Simulation summary

Crystal	Case	Theory	Remark	ΔW<sub>sep</sub> per solute atom (Rice-Wang), solute at the most stable site of either fracture surface, negative for embrittlement [eV]
Cl at the Σ3 (111)[1-10] symmetric tilt grain boundary in fcc Cu	one solute atom per 0.66 nm²	RPBE	only its sign in r2SCAN was checked against measurements	-3.44